| Crystal | Space group | System | Functional | Result |
|---|---|---|---|---|
| B20 CoSi | - | +0.5% (001) biaxial strain | PET-OMAD-S (machine-learned potential) | energy relative to the unstrained structure 0.660 meV atom⁻¹; average in-plane stress (σ_xx + σ_yy)/2 (tensile > 0) 2.011 GPa |
| In6WO12 | R-3, no. 148 | +1% [1-100] uniaxial strain | r²SCAN | computed lowest direct bandgap 2.712 eV |
| Si5GeN8 | Cc | +2% biaxial strain in the (001) plane | PBE | computed lowest direct bandgap 3.942 eV |
| InGa5P6 | Cm, no. 8 | - | rSCAN | computed band-gap energy 1.56 eV |